The (11-20) surface of Ni2AsBi (P-6m2) (3.8 Å film) was studied in PBE, where its density of states within about 0.2 eV of the Fermi level equals 0.624 states/eV per atom.

A 2D slab of CdI2-type ferrous bromide (1 layer) was studied in rVV10, where its density of states within about 0.2 eV of the Fermi level equals 0.986 states/eV per atom, its spin polarisation near the Fermi level equals -100 % and its largest spin moment on one atom equals 3.469 μB.

the (100) orthorhombic TiCrSi2 surface (Imm2, No. 44) (4.4 Å film) was studied in PBEsol (remark: doubtful), where its density of states within about 0.2 eV of the Fermi level equals 0.890 states/eV per atom.

Within PBEsol, the (100) D022 VPt3 surface (5.8 Å film) is found to have a density of states within about 0.2 eV of the Fermi level of 1.145 states/eV per atom, a spin polarisation near the Fermi level of 38.66 % and a largest spin moment on one atom of 1.562 μB.

Within LDA, the (11-20) hexagonal ordered TiSi0.5Ge0.5 surface (P-6m2, No. 187) (5.2 Å film) is found to have a density of states within about 0.2 eV of the Fermi level of 0.911 states/eV per atom.

Within PBEsol, a film, in (110) orientation, of LaCu2In (about 7 Å thick, with Au for the outermost In) is found to have a density of states within about 0.2 eV of the Fermi level of 0.625 states/eV per atom.

A film, in (001) orientation, of CaAg (about 14 Å thick, with Au for the outermost Ag) was studied in WC, where its density of states within about 0.2 eV of the Fermi level equals 0.603 states/eV per atom.

Within PBEsol, the (11-20) trigonal PdTeSe surface (P3m1, No. 156) (7.8 Å film) is found to have a density of states within about 0.2 eV of the Fermi level of 0.553 states/eV per atom.